DFT results

B-Nb2O5, indium dopant on a niobium site by HSE (remark: the host's gap is unsure) -> charge-state transition level (0/-) referenced to the VBM 0.87 eV, charge-state transition level (0/-) under the CBM 3.30 eV, charge-state transition level (-/2-) referenced to the VBM 1.24 eV, charge-state transition level (-/2-) under the CBM 2.93 eV